Relaxed structures from a DFT study of interstitial C near the interface of Al2O3 on 4H-SiC(0001)

They can include metastable forms and reference structures, such as a clean host or a free molecule. Learned potentials proposed many of the starting structures, and made any amorphous part.

A periodic cell (Al50C76H4O81Si75, charge +2), relaxed in r2SCAN:
286
Lattice="11.0974 0 0 -0.4268 11.0892 0 0.2194 0.2714 24.2736" pbc="T T T"
C 8.202 0.792 0.121
C 10.32 3.075 0.234
C 7.313 3.732 0.209
C 4.289 4.431 0.166
C 6.494 6.641 0.218
C 8.713 8.886 0.244
C 5.613 9.614 0.182
C 0.05 0.072 0.268
C 5.18 1.501 0.295
C 3.432 7.483 0.314
C 0.463 8.156 0.279
C 2.592 10.456 0.293
C 2.222 2.321 0.356
C 1.3 5.216 0.383
C 9.468 5.961 0.431
Si 6.503 0.261 0.797
Si 8.605 2.511 0.806
Si 5.611 3.255 0.843
Si 4.751 6.173 0.78
Si 6.911 8.38 0.792
Si 0.463 1.826 0.864
Si 7.729 5.431 0.909
Si 1.729 6.976 0.934
Si 3.945 9.186 0.902
Si 0.873 9.886 0.888
Si 9.009 10.667 0.862
Si 3.5 1.06 0.976
Si 2.646 4.035 0.995
Si 9.913 7.674 1.039
Si 10.716 4.723 1.081
C 6.473 0.289 2.713
C 8.6 2.513 2.726
C 5.603 3.258 2.742
C 4.74 6.213 2.707
C 6.914 8.426 2.708
C 3.475 1.05 2.815
C 0.493 1.791 2.758
C 2.62 4.015 2.837
C 7.734 5.46 2.788
C 1.753 6.95 2.808
C 3.894 9.196 2.768
C 0.909 9.917 2.769
C 9.019 10.649 2.752
C 10.719 4.733 2.895
C 9.881 7.691 2.867
Si 1.758 0.552 3.413
Si 9.87 1.291 3.388
Si 6.893 2.018 3.366
Si 3.915 2.779 3.432
Si 8.995 4.223 3.44
Si 6.02 4.984 3.391
Si 3.054 5.744 3.429
Si 8.156 7.191 3.421
Si 5.19 7.937 3.359
Si 2.189 8.686 3.416
Si 10.297 9.434 3.429
Si 7.315 10.152 3.378
Si 4.348 10.904 3.408
Si 0.914 3.497 3.459
Si 0.062 6.465 3.487
C 1.761 0.551 5.298
C 9.872 1.295 5.285
C 6.883 2.024 5.27
C 3.903 2.772 5.309
C 0.913 3.503 5.329
C 9.007 4.24 5.318
C 6.021 4.991 5.284
C 3.048 5.735 5.312
C 0.058 6.467 5.348
C 8.156 7.206 5.303
C 5.178 7.946 5.265
C 2.19 8.687 5.302
C 10.3 9.435 5.308
C 7.31 10.157 5.275
C 4.328 10.903 5.292
Si 6.461 0.301 5.912
Si 3.471 1.044 5.921
Si 0.481 1.778 5.933
Si 8.582 2.516 5.923
Si 5.614 3.265 5.915
Si 2.622 4.005 5.935
Si 10.72 4.735 5.947
Si 7.728 5.482 5.925
Si 4.755 6.227 5.923
Si 1.768 6.963 5.947
Si 9.866 7.708 5.934
Si 6.877 8.439 5.921
Si 3.901 9.178 5.921
Si 0.911 9.917 5.932
Si 9.012 10.662 5.919
C 6.448 0.3 7.798
C 3.467 1.049 7.803
C 0.483 1.78 7.814
C 8.577 2.521 7.808
C 5.614 3.274 7.798
C 2.619 4.006 7.814
C 10.72 4.738 7.822
C 7.738 5.494 7.801
C 4.754 6.233 7.81
C 1.765 6.958 7.826
C 9.866 7.714 7.806
C 6.872 8.442 7.809
C 3.892 9.182 7.816
C 0.913 9.912 7.814
C 9.008 10.665 7.802
Si 8.142 0.795 8.436
Si 5.18 1.545 8.418
Si 2.194 2.281 8.438
Si 10.287 3.006 8.432
Si 7.318 3.783 8.438
Si 4.33 4.505 8.426
Si 1.333 5.23 8.446
Si 9.442 5.992 8.438
Si 0.476 8.185 8.446
Si 8.578 8.94 8.438
Si 2.614 10.421 8.449
Si 10.725 11.139 8.432
Si 6.463 6.714 8.455
Si 3.47 7.458 8.452
Si 5.597 9.668 8.46
C 8.117 0.793 10.337
C 5.177 1.563 10.292
C 10.273 2.998 10.315
C 7.326 3.809 10.346
C 4.327 4.503 10.316
C 1.33 5.217 10.345
C 9.458 6.011 10.308
C 6.468 6.711 10.346
C 0.483 8.175 10.341
C 8.57 8.95 10.317
C 10.726 11.128 10.317
C 2.196 2.293 10.35
C 3.456 7.455 10.354
C 5.58 9.664 10.373
C 2.609 10.438 10.362
Si 3.487 1.088 10.947
Si 0.474 1.774 10.899
Si 8.552 2.519 10.879
Si 5.625 3.288 10.885
Si 2.625 4.019 10.92
Si 10.697 4.741 10.93
Si 4.763 6.227 10.942
Si 1.749 6.927 10.944
Si 9.855 7.732 10.949
Si 0.903 9.896 10.943
Si 8.995 10.668 10.904
Si 6.402 0.305 10.976
Si 7.79 5.543 11.018
Si 6.872 8.432 10.995
Si 3.87 9.175 10.958
H 0.506 1.724 12.376
H 4.719 6.193 12.437
O 8.424 2.493 12.546
O 10.609 4.699 12.517
O 9.079 10.757 12.543
O 6.164 0.351 12.614
O 3.63 1.195 12.637
O 5.621 3.258 12.554
O 2.776 4.054 12.607
O 1.824 6.875 12.614
O 9.741 7.91 12.606
O 6.904 8.292 12.598
O 3.714 9.276 12.628
O 0.877 9.694 12.598
O 8.029 5.676 12.663
Al 4.206 10.874 13.425
Al 4.041 3 13.518
Al 8.124 7.449 13.537
Al 9.308 4.18 13.588
Al 1.991 8.509 13.628
Al 9.585 1.092 13.728
Al 6.91 2.42 13.721
Al 10.168 9.463 13.656
Al 2.531 5.477 13.864
O 10.305 2.689 14.11
O 10.508 11.153 14.389
O 7.981 1.066 14.585
O 5.199 2.105 14.589
O 7.72 3.805 14.593
O 8.707 8.939 14.608
O 2.699 10.218 14.633
O 3.889 4.456 14.726
O 2.861 7.143 14.687
O 0.448 8.68 14.746
O 2.048 1.767 14.882
O 1.233 4.635 14.913
Al 1.101 11.167 14.878
Al 0.697 2.868 15.003
O 9.696 5.35 14.975
O 7.558 6.872 15.206
O 5.079 10.691 15.2
Al 7.889 5.193 15.678
Al 6.742 11.241 15.783
Al 0.068 5.561 15.853
Al 4.836 1.372 16.098
Al 3.798 9.721 16.081
Al 8.12 8.395 16.185
Al 4.368 4.394 16.414
Al 2.978 7.251 16.403
Al 0.315 8.678 16.526
O 10.963 2.413 16.57
O 0.56 10.684 16.604
O 0.976 6.91 16.717
O 6.153 4.442 16.765
O 4.579 8.104 16.765
O 2.321 8.911 16.847
O 6.434 1.437 16.885
O 7.308 10.002 16.883
O 4.055 2.719 17.102
O 9.689 8.477 17.122
O 3.47 11.229 17.104
O 3.189 5.644 17.247
O 8.815 5.049 17.262
O 0.245 4.761 17.547
Al 0.233 1.036 17.617
Al 6.844 3.026 17.655
Al 10.022 3.563 17.666
O 7.276 7.426 17.681
Al 1.792 10.348 17.9
O 8.52 2.659 18.09
Al 1.519 5.802 18.094
Al 5.632 7.753 18.179
Al 3.554 1.501 18.331
Al 8.604 6.448 18.329
O 1.865 1.023 18.393
O 9.599 11.187 18.447
O 0.555 9.096 18.635
Al 7.095 10.279 18.672
Al 9.84 9.127 18.931
O 5.534 9.405 18.928
O 10.744 2.502 19.055
Al 9.126 1.431 19.304
C 3.004 3.203 19.323
O 6.142 3.438 19.341
O 2.418 4.163 19.338
O 9.811 7.205 19.373
O 2.683 9.971 19.373
O 4.775 0.976 19.527
O 5.289 6.477 19.525
O 7.422 0.776 19.552
O 8.129 9.231 19.577
O 8.072 5.502 19.739
O 1.57 6.578 19.68
Al 4.323 10.299 19.796
Al 6.41 5.109 19.939
Al 1.704 8.451 19.889
Al 6.021 1.985 20.417
Al 0.185 2.401 20.703
O 3.24 8.144 20.748
O 10.135 9.777 20.77
Al 9.368 6.28 20.878
O 1.537 1.226 21.092
O 9.725 1.512 21.121
Al 4.376 6.921 21.103
O 0.567 4.039 21.249
Al 1.479 5.72 21.403
Al 8.554 9.182 21.369
O 4.432 2.583 21.53
O 4.513 10.268 21.544
O 3.372 5.445 21.554
O 1.237 9.273 21.643
Al 0.184 10.812 21.605
O 11.021 6.793 21.705
O 8.251 7.4 21.679
O 7.232 2.324 21.786
O 6.39 5.141 21.776
O 5.698 7.895 21.877
O 9.193 4.736 22.012
O 7.375 10.408 21.963
Al 3.045 1.488 22.098
Al 3.014 9.338 22.175
Al 8.429 1.003 22.373
Al 7.619 3.952 22.521
Al 5.852 9.628 22.513
Al 3.973 4.082 22.616
Al 6.866 6.784 22.565
Al 0.007 8.269 22.729
Al 10.763 4.316 22.821
O 2.68 10.998 23.026
O 11.221 0.372 23.105
O 9.447 9.039 23.085
O 2.633 2.84 23.151
O 1.208 5.295 23.215
O 3.426 7.954 23.159
H 5.39 1.768 23.474
H 9.686 6.299 23.616

A periodic cell (Al50C76H4O81Si75, charge +2), relaxed in r2SCAN:
286
Lattice="11.0974 0 0 -0.4268 11.0892 0 0.2194 0.2714 24.2736" pbc="T T T"
C 8.175 0.772 0.125
C 10.319 3.047 0.218
C 7.312 3.721 0.22
C 4.276 4.423 0.175
C 6.477 6.636 0.232
C 0.419 8.181 0.206
C 5.575 9.615 0.184
C 0.046 0.065 0.276
C 5.172 1.501 0.312
C 3.406 7.508 0.273
C 8.667 8.887 0.255
C 2.57 10.467 0.272
C 2.21 2.319 0.358
C 1.275 5.204 0.359
C 9.45 5.952 0.425
Si 6.484 0.244 0.808
Si 8.604 2.492 0.796
Si 5.611 3.251 0.845
Si 4.739 6.166 0.77
Si 6.88 8.374 0.797
Si 0.462 1.819 0.883
Si 7.725 5.421 0.906
Si 1.692 6.988 0.873
Si 3.923 9.19 0.912
Si 0.872 9.856 0.889
Si 8.987 10.65 0.866
Si 3.495 1.054 0.984
Si 2.646 4.032 1
Si 10.693 4.705 1.049
Si 9.904 7.666 0.99
C 6.464 0.285 2.725
C 8.596 2.506 2.727
C 5.597 3.258 2.749
C 4.726 6.216 2.705
C 6.899 8.427 2.715
C 3.469 1.046 2.824
C 0.488 1.786 2.774
C 2.611 4.011 2.842
C 7.726 5.457 2.79
C 1.741 6.95 2.775
C 9.874 7.69 2.841
C 3.882 9.193 2.779
C 0.907 9.91 2.771
C 9.019 10.652 2.757
C 10.711 4.723 2.879
Si 1.755 0.544 3.42
Si 9.867 1.288 3.396
Si 6.892 2.014 3.369
Si 3.913 2.776 3.437
Si 8.992 4.218 3.435
Si 6.016 4.982 3.391
Si 3.043 5.744 3.422
Si 8.155 7.188 3.411
Si 5.184 7.933 3.366
Si 2.183 8.674 3.415
Si 10.294 9.422 3.422
Si 7.312 10.147 3.382
Si 4.344 10.898 3.417
Si 0.907 3.496 3.461
Si 0.052 6.458 3.463
C 1.759 0.549 5.305
C 9.871 1.295 5.292
C 6.882 2.026 5.274
C 3.901 2.773 5.315
C 0.911 3.503 5.332
C 9.005 4.24 5.317
C 6.018 4.993 5.285
C 3.042 5.737 5.309
C 0.055 6.465 5.333
C 8.156 7.206 5.298
C 5.175 7.944 5.271
C 2.187 8.681 5.301
C 10.299 9.433 5.304
C 7.309 10.157 5.277
C 4.326 10.902 5.298
Si 6.458 0.303 5.916
Si 3.467 1.045 5.93
Si 0.478 1.781 5.942
Si 8.58 2.519 5.93
Si 5.612 3.268 5.923
Si 2.618 4.008 5.942
Si 10.717 4.738 5.949
Si 7.727 5.485 5.927
Si 4.748 6.228 5.929
Si 1.761 6.962 5.949
Si 9.864 7.708 5.932
Si 6.877 8.439 5.922
Si 3.895 9.177 5.927
Si 0.907 9.916 5.938
Si 9.012 10.662 5.922
C 6.453 0.3 7.795
C 3.472 1.05 7.808
C 0.489 1.781 7.821
C 8.583 2.522 7.813
C 5.621 3.276 7.804
C 2.624 4.007 7.821
C 10.725 4.74 7.825
C 7.743 5.493 7.803
C 4.755 6.23 7.812
C 1.766 6.957 7.825
C 9.871 7.713 7.803
C 6.878 8.441 7.805
C 3.894 9.181 7.817
C 0.917 9.911 7.817
C 9.015 10.664 7.801
Si 8.145 0.796 8.443
Si 5.183 1.548 8.428
Si 10.29 3.011 8.448
Si 4.333 4.505 8.444
Si 9.445 5.998 8.448
Si 8.581 8.942 8.446
Si 10.728 11.142 8.444
Si 2.198 2.285 8.455
Si 7.323 3.786 8.457
Si 1.336 5.234 8.461
Si 6.462 6.718 8.461
Si 3.469 7.458 8.461
Si 0.477 8.187 8.457
Si 5.599 9.669 8.461
Si 2.616 10.425 8.464
C 8.126 0.79 10.328
C 5.19 1.566 10.293
C 10.285 3.001 10.327
C 4.338 4.5 10.33
C 9.468 6.018 10.312
C 6.473 6.714 10.34
C 0.49 8.176 10.343
C 8.578 8.95 10.318
C 10.735 11.13 10.321
C 2.209 2.295 10.36
C 7.342 3.812 10.362
C 1.341 5.22 10.353
C 3.463 7.454 10.354
C 5.59 9.663 10.356
C 2.619 10.444 10.368
Si 0.489 1.771 10.917
Si 8.568 2.508 10.906
Si 5.646 3.283 10.91
Si 10.71 4.746 10.943
Si 9.006 10.667 10.921
Si 6.417 0.299 10.983
Si 3.507 1.092 10.972
Si 2.635 4.02 10.952
Si 7.803 5.556 11.039
Si 4.775 6.227 10.956
Si 1.759 6.931 10.971
Si 9.868 7.736 10.977
Si 6.882 8.433 11.004
Si 3.887 9.172 10.965
Si 0.914 9.892 10.96
H 0.521 1.722 12.39
H 4.744 6.204 12.445
O 10.633 4.741 12.527
O 9.073 10.762 12.548
O 6.169 0.324 12.6
O 8.453 2.424 12.553
O 5.653 3.242 12.569
O 2.779 4.05 12.624
O 1.829 6.891 12.63
O 9.749 7.928 12.623
O 6.903 8.308 12.6
O 3.754 9.27 12.614
O 0.884 9.686 12.596
O 3.671 1.215 12.654
O 8.027 5.746 12.656
Al 4.222 10.856 13.429
Al 4.071 2.999 13.545
Al 8.113 7.457 13.565
Al 9.586 1.118 13.731
Al 9.442 4.214 13.698
Al 1.969 8.523 13.674
Al 10.155 9.475 13.715
Al 6.96 2.47 13.782
Al 2.554 5.478 13.931
O 10.37 2.693 14.116
O 10.499 11.173 14.388
O 7.831 3.855 14.546
O 7.996 1.096 14.611
O 8.676 8.948 14.62
O 2.691 10.223 14.568
O 5.251 2.234 14.705
O 3.97 4.499 14.675
O 2.86 7.138 14.714
O 0.45 8.77 14.799
O 2.053 1.76 14.898
Al 1.088 11.158 14.915
O 1.307 4.615 15.006
Al 0.724 2.872 15.082
O 9.825 5.327 15.083
O 5.076 10.794 15.143
O 7.624 6.832 15.226
Al 7.97 5.162 15.752
Al 6.747 11.239 15.787
Al 0.19 5.57 16.024
Al 3.793 9.829 16.03
Al 4.842 1.366 16.195
Al 8.115 8.385 16.215
Al 4.659 4.255 16.274
Al 2.868 7.462 16.42
O 4.62 8.338 16.529
O 10.944 2.44 16.632
Al 0.349 8.669 16.632
O 0.548 10.763 16.641
O 6.397 4.333 16.7
O 1.088 6.945 16.687
O 2.289 9.053 16.828
O 6.469 1.381 16.932
O 7.341 10.012 16.885
O 4.152 2.748 17.113
O 9.679 8.453 17.147
O 3.433 11.248 17.064
O 8.879 5.077 17.337
C 3.497 5.4 17.485
Al 0.206 1.024 17.624
Al 6.896 2.936 17.727
O 0.284 4.753 17.668
O 7.224 7.428 17.688
Al 10.018 3.591 17.767
O 3.859 6.599 17.846
Al 1.886 10.516 17.886
Al 5.5 7.748 18.049
O 8.556 2.616 18.151
O 1.83 1.146 18.431
Al 8.597 6.49 18.373
Al 3.326 2.107 18.524
Al 1.77 5.143 18.501
O 0.557 9.072 18.609
O 9.662 11.187 18.566
Al 7.054 10.27 18.674
O 5.478 9.435 18.866
Al 9.867 9.096 18.965
O 10.685 2.542 19.2
O 2.403 3.529 19.227
Al 9.148 1.417 19.418
O 6.179 3.45 19.366
O 9.787 7.261 19.43
O 2.663 9.998 19.363
O 4.6 1.174 19.498
O 7.352 0.779 19.571
O 5.465 6.467 19.614
O 8.151 9.296 19.607
O 1.623 6.435 19.737
Al 4.284 10.454 19.67
O 8.168 5.471 19.783
Al 1.755 8.404 19.827
Al 6.506 5.097 19.983
Al 1.056 2.761 20.104
Al 5.944 2.018 20.441
O 3.356 8.109 20.616
Al 9.428 6.276 20.92
Al 4.441 6.886 21.037
O 10.181 9.668 20.965
O 1.534 1.314 21.077
O 9.635 1.141 21.214
O 0.698 4.128 21.183
Al 1.504 5.79 21.444
Al 8.486 9.16 21.39
O 4.491 10.318 21.445
O 1.343 9.093 21.523
Al 10.742 11.31 21.48
O 4.454 2.546 21.621
O 3.425 5.47 21.612
O 8.266 7.377 21.719
O 7.22 2.316 21.801
O 6.459 5.112 21.824
O 11.004 6.814 21.768
O 5.694 7.874 21.918
O 9.258 4.661 22.029
Al 3.01 9.31 22.021
O 7.263 10.345 21.982
Al 3.027 1.428 22.108
Al 8.267 0.922 22.375
Al 7.672 3.93 22.524
Al -0.033 8.503 22.509
Al 5.741 9.597 22.487
Al 3.965 4.061 22.596
Al 6.87 6.767 22.572
Al 10.845 4.152 22.71
O 3.47 8.042 23.148
O 9.346 9.124 23.129
O 2.742 10.948 23.052
O 0.357 0.317 23.154
O 2.619 2.801 23.175
O 1.227 5.222 23.226
H 5.369 1.769 23.492
H 9.721 6.268 23.611

A periodic cell (Al50C76H4O81Si75, charge +2), relaxed in r2SCAN:
286
Lattice="11.0974 0 0 -0.4268 11.0892 0 0.2194 0.2714 24.2736" pbc="T T T"
C 8.159 0.79 0.135
C 10.302 3.068 0.233
C 7.292 3.738 0.231
C 4.259 4.429 0.187
C 6.463 6.648 0.239
C 0.421 8.2 0.219
C 5.567 9.622 0.19
C 0.038 0.082 0.308
C 5.151 1.507 0.324
C 3.409 7.497 0.276
C 8.66 8.907 0.268
C 2.568 10.464 0.304
C 2.191 2.326 0.388
C 1.269 5.222 0.386
C 9.437 5.97 0.437
Si 6.463 0.258 0.813
Si 8.583 2.511 0.806
Si 4.718 6.178 0.773
Si 6.872 8.392 0.8
Si 0.435 1.831 0.896
Si 5.584 3.26 0.851
Si 7.708 5.441 0.916
Si 1.682 7.003 0.872
Si 3.903 9.194 0.906
Si 0.851 9.888 0.899
Si 8.979 10.675 0.867
Si 3.469 1.062 0.995
Si 2.615 4.044 1.013
Si 9.893 7.689 0.995
Si 10.68 4.73 1.061
C 6.442 0.287 2.735
C 8.574 2.511 2.739
C 4.709 6.215 2.714
C 6.882 8.431 2.723
C 3.445 1.049 2.839
C 0.465 1.794 2.792
C 5.575 3.258 2.76
C 7.706 5.462 2.801
C 1.723 6.957 2.781
C 3.864 9.192 2.782
C 0.886 9.916 2.79
C 8.996 10.659 2.767
C 2.591 4.014 2.859
C 10.69 4.73 2.893
C 9.855 7.698 2.85
Si 1.728 0.549 3.427
Si 9.842 1.293 3.403
Si 6.865 2.018 3.372
Si 3.886 2.779 3.443
Si 8.969 4.224 3.44
Si 5.991 4.985 3.393
Si 3.02 5.75 3.42
Si 8.134 7.194 3.413
Si 5.16 7.937 3.36
Si 2.158 8.681 3.414
Si 10.27 9.431 3.426
Si 7.289 10.154 3.385
Si 4.316 10.9 3.417
Si 0.882 3.502 3.468
Si 0.032 6.468 3.465
C 1.728 0.547 5.322
C 9.84 1.291 5.309
C 6.852 2.019 5.287
C 3.872 2.768 5.331
C 0.881 3.501 5.348
C 8.977 4.234 5.33
C 5.991 4.984 5.297
C 3.014 5.735 5.317
C 0.025 6.462 5.344
C 8.129 7.201 5.309
C 5.149 7.939 5.275
C 2.156 8.679 5.311
C 10.266 9.43 5.319
C 7.279 10.155 5.293
C 4.294 10.897 5.311
Si 6.426 0.297 5.92
Si 3.437 1.04 5.932
Si 0.448 1.776 5.945
Si 8.55 2.511 5.933
Si 5.584 3.258 5.924
Si 2.591 4.006 5.939
Si 10.688 4.733 5.95
Si 7.7 5.477 5.927
Si 4.724 6.221 5.921
Si 1.73 6.957 5.944
Si 9.836 7.701 5.935
Si 6.849 8.431 5.918
Si 3.868 9.167 5.917
Si 0.876 9.908 5.934
Si 8.98 10.656 5.929
C 6.406 0.291 7.821
C 3.427 1.041 7.835
C 0.447 1.775 7.84
C 8.54 2.509 7.83
C 5.584 3.258 7.824
C 2.589 4.005 7.831
C 10.686 4.731 7.839
C 7.708 5.481 7.816
C 4.725 6.218 7.815
C 1.721 6.948 7.832
C 9.834 7.703 7.821
C 6.843 8.43 7.813
C 3.857 9.163 7.82
C 0.873 9.9 7.829
C 8.973 10.656 7.826
Si 5.139 1.536 8.436
Si 2.152 2.29 8.447
Si 10.245 3.001 8.445
Si 4.305 4.494 8.433
Si 3.43 7.431 8.437
Si 8.544 8.925 8.447
Si 5.565 9.648 8.449
Si 2.575 10.394 8.438
Si 10.69 11.129 8.446
Si 8.101 0.783 8.451
Si 7.288 3.773 8.455
Si 1.298 5.224 8.456
Si 9.41 5.983 8.452
Si 6.434 6.704 8.455
Si 0.439 8.175 8.462
C 10.223 2.989 10.336
C 4.316 4.49 10.329
C 9.429 6 10.333
C 3.413 7.411 10.332
C 8.534 8.931 10.335
C 10.689 11.118 10.344
C 8.054 0.77 10.364
C 5.116 1.549 10.358
C 2.152 2.312 10.39
C 7.295 3.792 10.375
C 1.297 5.21 10.364
C 6.445 6.698 10.353
C 0.445 8.169 10.377
C 5.542 9.629 10.361
C 2.572 10.396 10.364
Si 3.401 1.044 10.856
Si 0.417 1.772 10.905
Si 8.507 2.494 10.911
Si 5.602 3.281 10.916
Si 10.667 4.73 10.945
Si 4.743 6.219 10.939
Si 3.841 9.111 10.909
Si 8.947 10.65 10.908
Si 6.329 0.258 10.989
Si 2.621 4.061 10.96
Si 7.763 5.533 11.04
Si 1.71 6.918 10.967
Si 9.818 7.721 10.981
Si 6.838 8.411 11.004
Si 0.865 9.883 10.983
H 0.428 1.725 12.38
H 4.724 6.214 12.431
O 10.608 4.699 12.537
O 5.976 0.233 12.615
O 8.382 2.419 12.578
O 5.654 3.25 12.6
O 2.87 4.266 12.629
O 1.786 6.891 12.648
O 9.692 7.915 12.648
O 6.84 8.296 12.621
O 3.739 9.038 12.582
O 9.008 10.726 12.551
O 3.072 0.923 12.665
O 8.003 5.688 12.687
O 0.895 9.712 12.651
C 2.911 1.819 13.572
Al 8.05 7.43 13.586
Al 4.502 10.298 13.575
Al 9.514 1.085 13.717
Al 4.229 3.343 13.685
Al 9.345 4.227 13.657
Al 2.049 8.462 13.653
Al 10.012 9.464 13.685
Al 6.947 2.45 13.846
Al 2.522 5.553 13.923
O 10.282 2.664 14.1
O 10.397 11.138 14.416
O 1.969 1.531 14.472
O 7.937 1.045 14.61
O 7.78 3.835 14.631
O 8.606 8.935 14.645
O 2.835 10.05 14.586
O 5.264 2.173 14.729
O 4.009 4.668 14.831
O 2.852 7.155 14.751
O 0.474 8.883 14.829
Al 0.969 10.701 14.8
Al 0.624 2.87 15.007
O 1.305 4.543 14.964
O 9.813 5.275 15.07
O 5.294 10.313 15.186
O 7.616 6.821 15.265
Al 7.972 5.168 15.801
Al 6.758 11.184 15.837
Al 0.171 5.512 16.021
Al 3.882 9.619 16.148
Al 4.838 1.504 16.3
Al 8.132 8.39 16.271
Al 4.507 4.515 16.525
Al 2.852 7.207 16.524
O 11.053 2.421 16.59
O 0.994 6.928 16.62
O 0.639 10.787 16.597
Al 0.372 8.627 16.705
O 6.301 4.42 16.824
O 6.473 1.405 16.936
O 4.545 8.007 16.865
O 2.333 8.938 16.875
O 3.523 11.203 16.937
O 7.418 10.033 16.96
O 4.064 2.861 17.155
O 9.702 8.451 17.168
O 8.966 5.106 17.346
O 3.274 5.601 17.337
Al 0.278 1.022 17.633
O 0.414 4.724 17.661
O 7.291 7.449 17.738
Al 6.917 2.973 17.769
Al 10.102 3.606 17.772
Al 1.975 10.536 17.821
O 8.606 2.66 18.112
Al 5.635 7.79 18.267
O 1.926 1.165 18.361
Al 8.67 6.517 18.397
Al 1.921 5.203 18.49
Al 3.338 2.183 18.636
O 0.581 9.089 18.601
O 9.703 11.214 18.552
Al 7.128 10.329 18.73
O 5.542 9.511 18.898
Al 9.905 9.123 19.028
O 10.751 2.545 19.155
O 2.427 3.601 19.266
O 2.7 10.056 19.324
Al 9.188 1.452 19.414
O 6.181 3.48 19.389
O 7.414 0.841 19.549
O 4.649 1.207 19.469
O 9.842 7.272 19.459
O 5.355 6.479 19.555
O 8.182 9.301 19.638
O 1.697 6.485 19.715
Al 4.311 10.48 19.715
O 8.142 5.53 19.776
Al 1.794 8.466 19.834
Al 6.482 5.147 19.983
Al 1.052 2.852 20.148
Al 5.923 2.075 20.5
O 3.412 8.197 20.585
O 10.205 9.73 20.944
O 1.541 1.368 21.046
Al 9.436 6.304 20.957
Al 4.405 6.933 21.115
O 9.644 1.207 21.205
O 0.647 4.202 21.177
Al 8.521 9.196 21.437
Al 11.169 0.278 21.505
Al 1.49 5.838 21.462
O 1.368 9.11 21.517
O 4.515 10.371 21.469
O 4.416 2.57 21.608
O 3.405 5.494 21.616
O 8.278 7.409 21.733
O 7.21 2.353 21.81
O 6.446 5.164 21.807
O 11.022 6.863 21.766
O 5.733 7.914 21.874
O 9.243 4.701 22.029
O 7.279 10.391 21.97
Al 3.022 9.352 22.067
Al 2.991 1.444 22.155
Al 8.278 0.967 22.398
Al 7.653 3.973 22.546
Al 5.767 9.632 22.505
Al 3.922 4.082 22.632
Al 6.878 6.806 22.592
Al 0.004 8.535 22.553
Al 10.83 4.197 22.749
O 3.494 8.014 23.11
O 9.371 9.166 23.125
O 2.739 10.961 23.053
O 0.381 0.365 23.157
O 2.592 2.825 23.184
O 1.218 5.243 23.229
H 5.348 1.77 23.503
H 9.707 6.288 23.623
